First-principles data

ordered Ge0.5Sn0.5Se0.5Te0.5 [P6_3mc, hexagonal] was studied in HLE17, where its mean electron effective mass equals 0.29 electron masses.
CdAl4SbAs3Se [Pm, monoclinic] (+1.5% isotropic strain within the (100) plane) was studied in DFT (PBEsol), where its mean electron effective mass equals 0.09 electron masses.
Within hybrid DFT (HSE06), rutile SnO2 [P42/mnm] is found to have a mean electron effective mass of 0.23 electron masses. Experiment gives it an electron mass of 0.3 m_e (density-of-states).
BeAs2 [C2/c, monoclinic] (pressure: 16 GPa) was studied in revTPSS (remark: doubtful: the gap is so narrow that the bands may be inverted), where its mean electron effective mass equals 0.35 electron masses.
Within hybrid DFT (HSE06), LaBi2O4Cl [P4/mmm, tetragonal] (-0.5% isotropic strain within the (001) plane) is found to have a mean electron effective mass of 0.29 electron masses.
Cu4I3Cl [P-43m] (-1.5% biaxial strain in the (001) plane) was studied in DFT (r2SCAN), where its mean electron effective mass equals 0.21 electron masses.
Ba2HfOS3 [Immm] was studied in DFT (PBEsol), where its mean electron effective mass equals 0.56 electron masses.
Within DFT (PBEsol), CaMgTeSO8 [P3m1, trigonal] is found to have a mean electron effective mass of 0.54 electron masses.
Within r²SCAN+D4, C14H8N2Se3 [Pca2_1, orthorhombic] (pressure: 2 GPa) is found to have a mean electron effective mass of 2.63 electron masses.
ZrGeO4 (zirconium orthogermanate) [I4_1/a, tetragonal] (-1.5% isotropic strain within the (001) plane) was studied in DFT (PBEsol), where its mean electron effective mass equals 0.87 electron masses.
Within rSCAN, Li4HF3 [Pm-3m] (-1.5% uniaxial strain along [111]) is found to have a mean electron effective mass of 1.23 electron masses.
C2H4P4 [Cc] (at 3 GPa) was studied in HSEsol, where its mean electron effective mass equals 0.56 electron masses.